Relaxed structures from a DFT study of interstitial O near the interface of amorphous Al2O3 on amorphous InGa3Zn2O8

They can include metastable forms and reference structures, such as a clean host or a free molecule. Learned potentials proposed many of the starting structures, and made any amorphous part.

A periodic cell (Al52Ga30In10O159Zn20, charge -1, net moment 1 μB), relaxed in HSE06:
271
Lattice="11 0 0 0 11 0 0 0 25.3497" pbc="T T T"
Ga 8.378 3.937 0.226
O 7.872 9.351 0.233
O 0.287 9.896 0.276
In 2.535 3.89 0.404
Zn 7.55 0.3 0.68
Zn 3.598 0.677 0.665
O 5.622 7.186 0.728
Ga 5.543 5.228 0.946
Ga 9.593 9.07 0.932
Ga 3.442 7.329 0.982
O 3.689 5.461 1.114
O 5.787 3.17 1.195
O 8.961 5.486 1.152
In 10.99 6.179 1.239
O 1.515 7.711 1.176
O 8.989 2.855 1.6
O 0.348 0.985 1.742
O 2.978 2.298 1.673
Zn 10.938 2.872 1.662
O 3.293 10.112 1.733
Zn 1.448 9.699 1.887
O 9.004 10.535 2.135
O 6.292 0.339 2.165
O 0.758 4.473 2.346
O 9.895 7.787 2.338
Ga 6.061 2.079 2.611
O 3.943 7.811 2.746
O 6 5.491 2.776
Zn 8.324 6.387 2.79
O 7.271 7.982 3.088
Ga 10.302 0.374 3.151
Zn 8.7 3.635 3.302
Ga 5.631 7.273 3.29
Ga 3.869 9.859 3.444
In 7.308 9.995 3.438
Ga 2.847 2.012 3.459
O 0.398 9.831 3.602
O 7.308 2.392 3.93
O 4.676 2.513 3.865
Zn 4.811 4.553 3.927
O 0.99 6.725 3.888
Ga 10.749 8.067 3.963
O 2.889 0.343 4.121
Ga 1.297 4.809 4.082
O 10.021 1.819 4.309
O 8.692 5.208 4.323
Zn 2.844 7.128 4.313
O 5.45 9.742 4.354
O 1.791 2.95 4.583
O 3.132 5.202 4.662
O 8.641 10.639 4.928
O 3.011 8.91 5.018
O 5.173 7.19 5.121
Zn 1.648 10.317 5.126
Ga 8.314 1.481 5.231
Ga 5.474 2.409 5.588
O 5.919 4.211 5.621
O 10.068 7.987 5.64
O 0.543 4.695 5.813
Zn 10.696 2.92 5.913
Ga 4.7 8.838 5.95
O 6.66 1.134 6.142
In 7.814 4.945 6.238
Zn 4.819 5.846 6.409
O 8.761 2.828 6.514
In 2.442 3.846 6.553
Zn 10.773 6.304 6.63
In 9.077 9.486 6.666
O 0.648 10.291 6.714
O 4.05 2.418 6.766
O 4.617 10.42 6.978
O 7.067 9.076 7.157
Ga 6.395 10.78 7.436
O 0.963 2.517 7.487
O 9.209 5.682 7.489
O 1.32 7.072 7.523
O 6.33 5.94 7.639
O 3.639 5.077 7.727
O 4.264 8.011 7.731
Zn 1.491 0.657 7.757
Ga 0.883 8.776 7.815
O 8.688 0.17 8.002
Ga 4.439 1.881 8.48
In 8.043 2.194 8.498
O 10.122 8.94 8.518
Ga 3.906 9.752 8.622
O 6.12 1.131 8.749
Zn 2.923 6.724 8.682
In 6.215 7.739 8.761
O 3.161 0.658 8.856
Ga 5.448 4.77 8.964
O 2.113 9.402 8.979
O 7.14 3.962 9.105
Ga 0.419 2.727 9.332
Zn 8.868 5.116 9.299
O 0.211 0.786 9.523
O 9.658 3.177 9.541
O 5.546 9.624 9.572
O 4.48 3.249 9.695
Ga 9.596 10.829 9.661
O 1.682 3.934 9.877
O 4.885 6.262 9.926
O 7.89 7.227 9.906
Ga 9.605 7.869 9.963
O 10.32 6.241 10.277
Zn 1.873 10.967 10.319
O 8.269 0.935 10.49
Zn 6.417 0.09 10.558
O 2.327 7.026 10.728
Ga 3.155 3.215 11.009
O 9.818 9.457 11.005
In 0.96 5.411 11.222
O 2.049 1.703 11.328
O 2.98 9.916 11.451
In 9.02 2.607 11.649
Zn 7.681 6.387 11.714
Ga 4.199 6.47 11.675
O 10.921 3.49 11.99
O 3.23 4.83 11.999
Ga 2.187 8.419 12.031
O 8.248 4.612 12.089
O 5.601 0.481 12.291
O 5.913 7.019 12.292
Zn 3.55 0.417 12.569
O 4.161 2.41 12.584
Ga 0.92 1.617 12.801
O 8.376 7.926 12.901
Ga 9.793 9.098 12.87
O 10.122 1.173 12.97
O 0.566 8.319 13.038
O 3.426 7.531 13.073
Ga 5.864 2.196 13.324
O 7.689 2.361 13.313
O 0.547 5.643 13.317
O 1.809 0.146 13.545
Ga 6.615 8.257 13.487
Al 10.986 4.043 13.683
Zn 3.785 4.062 13.704
O 6.546 10.076 13.731
Al 7.837 4.176 13.758
O 5.915 4.135 13.859
O 1.262 2.888 14.085
Al 0.625 7.047 14.33
O 9.738 10.004 14.477
O 9.501 3.879 14.592
Ga 9.575 0.88 14.73
O 7.622 5.679 14.761
Al 3.687 7.504 14.879
O 4.068 5.702 14.989
O 5.744 7.534 15.023
O 5.497 1.512 15.083
Al 5.845 5.523 15.145
O 3.32 9.345 15.092
Al 1.97 10.521 15.15
Al 6.452 10.983 15.229
O 2.01 6.84 15.342
O 10.268 7.29 15.401
O 3.236 3.453 15.59
O 8.052 0.513 15.832
Al 1.502 2.552 15.87
Al 2.518 5.172 15.916
Al 8.654 6.585 15.911
O 10.599 1.888 16.004
Al 9.962 8.993 15.991
O 2.325 0.979 16.065
O 8.244 8.355 16.099
O 0.679 9.699 16.079
Al 4.784 2.778 16.199
O 0.837 4.297 16.159
Al 9.869 3.592 16.416
O 5.75 9.851 16.383
O 5.82 4.205 16.486
Al 6.538 8.2 16.669
Al 4.088 9.441 16.688
O 8.132 2.933 16.982
O 9.091 5.187 16.953
O 4.114 7.722 16.985
O 6.946 6.426 17.133
Al 7.355 4.521 17.331
Al 8.028 1.27 17.464
O 4.394 1.983 17.683
O 2.686 5.357 17.651
O 2.966 10.233 17.679
O 1.635 2.551 17.834
Al 1.212 9.648 17.791
Al 2.771 1.059 17.935
Al 2.968 7.028 18.148
O 10.269 9.127 18.121
O 10.387 3.477 18.248
Al 1.236 4.367 18.247
O 6.608 0.63 18.296
O 1.494 7.988 18.254
O 6.838 8.577 18.41
O 9.423 0.823 18.468
Al 0.007 1.819 18.538
O 0.961 0.214 18.614
O 0.198 5.761 18.616
Al 9.536 5.082 18.946
Al 7.342 6.904 18.894
Al 10.84 7.46 18.962
O 7.587 4.813 19.077
O 9.08 6.911 19.085
Al 5.233 1.584 19.218
Al 9.539 10.264 19.339
Al 6.457 10.096 19.354
O 3.506 0.956 19.685
O 4.819 9.393 19.694
O 3.568 6.842 19.779
O 1.955 4.269 20.04
O 6.053 2.954 20.124
O 6.068 6.489 20.075
O 8.037 10.033 20.201
O 0.544 1.904 20.269
Al 1.046 0.166 20.491
Al 6.261 4.746 20.492
O 5.86 0.511 20.615
Al 5.001 7.857 20.648
O 2.171 9.759 20.601
O 9.853 4.736 20.679
O 0.264 7.532 20.685
Al 3.838 10.483 20.68
Al 3.021 5.507 20.775
O 10.495 10.355 20.79
Al 1.392 3.065 21.215
O 4.452 4.63 21.376
Al 6.667 1.877 21.465
Al 0.126 5.847 21.508
Al 1.812 8.156 21.533
O 6.322 8.586 21.667
O 1.885 6.261 21.895
O 3.67 8.219 21.893
Al 7.693 9.568 21.881
O 8.341 2.361 21.983
O 7.272 4.898 22.029
O 2.765 2.469 22.242
Al 8.965 4.243 22.151
O 1.093 0.398 22.288
O 0.493 3.991 22.384
O 4.007 10.953 22.472
Al 4.217 3.411 22.641
Al 10.708 10.177 22.597
O 9.181 9.057 22.718
O 5.711 2.478 22.836
O 9.882 6.049 22.769
O 7.207 0.086 22.86
Al 2.568 0.844 23.034
O 0.898 8.828 23.042
Al 6.652 5.776 23.443
Al 8.518 1.348 23.452
O 5.085 6.407 23.453
Al 9.331 7.481 23.549
Al 4.298 7.929 23.482
Al 5.471 10.808 23.505
O 10.023 0.474 23.878
O 9.326 3.799 23.947
O 7.663 7.111 24.043
Al 0.093 3.973 24.059
O 5.454 9.16 24.166
O 4.109 3.49 24.406
O 2.965 8.027 24.636
O 2.157 0.57 24.69
Al 5.767 2.595 24.756
O 6.701 4.589 24.832
Al 1.133 8.392 24.78
O 5.173 0.869 24.881
O 7.588 1.909 24.858
O 0.98 5.146 25.011
O 10.344 7.707 24.993
O 0.556 2.596 25.067
Al 6.652 8.191 25.061
Al 0.444 0.753 25.219

A periodic cell (Al52Ga30In10O159Zn20, charge +2, net moment 2 μB), relaxed in HSE06:
271
Lattice="11 0 0 0 11 0 0 0 25.3497" pbc="T T T"
Ga 8.396 3.864 0.159
O 7.883 9.361 0.209
O 0.3 9.882 0.258
In 2.57 3.904 0.388
Zn 7.54 0.307 0.66
Zn 3.615 0.679 0.672
O 5.651 7.184 0.683
Ga 5.587 5.236 0.939
Ga 9.608 9.072 0.892
Ga 3.468 7.323 0.982
O 8.973 5.428 1.061
O 3.729 5.457 1.126
O 5.834 3.192 1.199
In 10.99 6.171 1.178
O 1.538 7.693 1.158
O 9.088 2.762 1.482
Zn 0.033 2.867 1.595
O 0.42 0.976 1.706
O 3.011 2.315 1.671
O 3.31 10.116 1.743
Zn 1.472 9.659 1.865
O 9.016 10.52 2.117
O 6.329 0.376 2.19
O 0.771 4.491 2.307
O 9.895 7.769 2.282
Ga 6.078 2.113 2.623
Zn 8.315 6.389 2.642
O 3.966 7.805 2.749
O 6.029 5.516 2.787
Ga 10.343 0.364 3.063
Zn 8.818 3.562 3.141
O 7.294 7.97 3.105
Ga 5.647 7.294 3.323
Ga 2.841 2.022 3.448
Ga 3.872 9.893 3.45
In 7.324 9.986 3.415
O 0.395 9.819 3.566
O 7.34 2.486 3.923
O 4.679 2.57 3.868
Zn 4.76 4.597 3.854
O 0.99 6.762 3.894
Ga 10.708 8.067 3.926
Ga 1.25 4.869 4.039
O 2.89 0.37 4.143
O 8.894 5.173 4.096
O 10.018 1.789 4.224
Zn 2.847 7.148 4.306
O 5.458 9.758 4.351
O 1.737 2.958 4.547
O 3.107 5.2 4.648
O 3.002 8.932 5.013
O 8.581 10.65 4.96
Zn 1.613 10.315 5.091
Ga 8.322 1.486 5.176
O 5.171 7.225 5.155
Ga 5.482 2.495 5.574
O 6.003 4.291 5.62
O 10.01 8.002 5.599
Zn 10.816 2.846 5.721
O 0.508 4.715 5.78
In 8.018 4.778 5.894
Ga 4.683 8.895 5.934
O 6.671 1.241 6.151
In 2.444 3.904 6.447
Zn 5.017 5.852 6.424
O 8.834 2.815 6.452
Zn 10.69 6.324 6.564
O 4.039 2.495 6.722
In 9.035 9.518 6.674
O 0.56 10.292 6.665
O 4.562 10.493 6.956
O 7.002 9.179 7.181
O 9.06 5.689 7.349
O 0.95 2.523 7.403
Ga 6.333 10.881 7.394
O 1.249 7.047 7.495
Zn 1.405 0.643 7.709
O 3.67 5.094 7.664
O 4.2 8.107 7.734
Ga 0.8 8.763 7.754
O 6.223 6.082 7.921
O 8.659 0.245 8.092
Ga 4.352 1.914 8.428
In 7.951 2.308 8.428
Zn 2.908 6.754 8.434
O 10.051 8.799 8.41
Ga 3.8 9.842 8.588
O 6.046 1.217 8.711
O 3.053 0.711 8.823
In 6.106 7.967 8.789
Zn 8.006 5.561 8.927
O 2.012 9.43 8.912
Ga 5.201 4.811 9.004
Ga 0.222 2.761 9.114
O 6.882 3.949 9.13
O 9.53 3.208 9.527
O 0.168 0.877 9.561
O 5.385 9.77 9.627
O 4.25 3.255 9.678
Ga 9.48 0.04 9.772
O 1.408 3.935 9.907
O 7.753 7.342 9.892
O 4.567 6.257 10.031
Ga 9.456 8.023 9.951
Zn 1.792 10.972 10.284
Zn 6.212 0.325 10.561
O 8.126 1.063 10.611
O 9.984 6.467 10.717
Ga 2.846 3.193 10.843
O 1.926 6.842 10.889
O 9.774 9.591 10.947
In 0.501 5.277 11.286
O 2.857 9.787 11.338
O 2.272 1.597 11.502
Ga 3.568 6.19 11.528
In 8.989 2.704 11.604
O 5.948 8.157 11.984
Ga 2.059 8.364 12.043
O 5.288 0.98 12.14
O 3.24 4.471 12.135
Zn 8.553 6.394 12.079
O 10.828 3.414 12.195
O 6.101 6.989 12.171
O 8.18 4.546 12.257
Zn 3.626 0.134 12.497
O 10.305 0.598 12.871
Ga 0.986 1.372 12.864
O 3.503 7.452 12.904
Ga 9.995 9.555 12.87
O 8.575 8.108 13.013
O 0.557 8.417 13.145
O 0.382 5.654 13.373
Ga 6.243 1.685 13.518
O 8.096 2.044 13.626
O 2.01 10.978 13.577
O 6.039 3.556 13.694
Zn 4.21 4.09 13.749
Al 7.81 4.052 13.91
Al 0.081 4.009 13.971
O 1.267 2.676 14.059
O 6.689 10.345 14.064
Ga 7.344 8.678 14.254
Al 0.583 7.07 14.373
Ga 9.382 0.913 14.724
O 9.461 3.945 14.713
Al 3.777 7.497 14.696
O 9.574 9.999 14.653
O 7.516 5.638 14.795
O 4.253 5.73 14.952
O 5.823 7.663 15.045
O 3.412 9.234 15.135
O 2.109 6.8 15.183
Al 2.083 10.456 15.221
O 5.51 1.449 15.262
O 3.309 3.46 15.486
O 10.274 7.284 15.531
Al 5.902 5.833 15.616
Al 6.453 0.014 15.66
Al 1.504 2.508 15.831
O 0.861 4.298 15.803
Al 2.545 5.141 15.811
Al 8.693 6.487 15.906
O 10.538 1.888 15.954
O 8.131 8.278 16.03
O 8.086 0.447 16.12
O 2.353 0.971 16.073
Al 10.005 9.017 16.104
O 0.735 9.645 16.063
Al 4.782 2.778 16.242
Al 9.775 3.508 16.468
O 5.833 4.198 16.511
O 5.727 9.793 16.635
Al 4.084 9.308 16.783
Al 6.452 8.172 16.891
O 9.021 5.145 17.009
O 8.098 2.885 17.097
O 4.265 7.615 17.128
O 6.824 6.38 17.173
Al 7.33 4.436 17.446
O 2.663 5.315 17.559
O 2.941 10.205 17.624
Al 8.034 1.251 17.677
O 4.374 2.006 17.73
O 1.637 2.592 17.768
Al 1.228 9.631 17.792
Al 2.773 1.043 17.933
O 10.256 9.13 18.072
O 10.421 3.473 18.218
Al 2.978 6.955 18.163
O 1.513 7.955 18.219
O 6.58 0.589 18.391
Al 1.322 4.344 18.355
O 0.99 0.221 18.582
O 9.483 0.862 18.574
Al 0.04 1.82 18.556
O 0.242 5.724 18.574
O 6.943 8.499 18.557
Al 9.587 5.057 18.955
Al 7.376 6.819 19.036
Al 10.884 7.414 18.962
O 7.585 4.825 19.147
O 9.125 6.871 19.063
Al 5.209 1.533 19.257
Al 9.587 10.275 19.363
O 4.749 9.347 19.598
Al 6.453 9.988 19.554
O 3.464 0.916 19.686
O 3.559 6.775 19.787
O 6.07 2.887 20.15
O 2.02 4.252 20.063
O 6.048 6.437 20.15
O 8.106 10.164 20.237
O 0.612 1.904 20.253
Al 1.115 0.157 20.481
Al 6.226 4.68 20.567
Al 4.98 7.839 20.6
O 2.192 9.724 20.582
O 5.774 0.44 20.668
O 9.898 4.707 20.672
O 0.303 7.472 20.675
Al 3.864 10.446 20.69
O 10.584 10.3 20.77
Al 3.057 5.491 20.854
Al 1.452 3.031 21.238
O 4.474 4.578 21.407
O 6.376 8.739 21.398
Al 6.687 1.781 21.496
Al 1.833 8.146 21.533
Al 0.168 5.806 21.554
O 8.363 2.346 21.93
O 1.921 6.262 21.944
O 3.709 8.221 21.868
Al 7.755 9.626 21.893
O 7.293 4.865 22.039
Al 8.969 4.194 22.115
O 1.121 0.402 22.273
O 2.802 2.434 22.259
O 0.566 4.005 22.366
O 4.009 10.916 22.491
Al 10.749 10.175 22.589
Al 4.248 3.359 22.665
O 9.217 9.053 22.708
O 7.232 0.135 22.838
O 5.73 2.423 22.85
O 9.895 6.002 22.781
Al 2.59 0.811 23.046
O 0.93 8.822 23.029
Al 6.675 5.767 23.436
O 5.122 6.425 23.375
Al 8.597 1.43 23.453
Al 9.359 7.463 23.525
Al 4.31 7.928 23.471
Al 5.491 10.833 23.499
O 10.06 0.482 23.862
O 9.371 3.672 23.88
Al 0.133 3.947 24.031
O 7.68 7.124 23.988
O 5.523 9.148 24.064
O 4.146 3.475 24.418
O 3.001 8.035 24.636
O 2.192 0.518 24.694
O 7.601 1.931 24.843
Al 5.79 2.587 24.767
O 6.721 4.582 24.808
Al 1.162 8.386 24.767
O 5.217 0.849 24.915
O 0.64 2.577 25.02
O 1.003 5.134 24.98
O 10.369 7.696 24.964
Al 6.68 8.195 25.022
Al 0.482 0.734 25.195
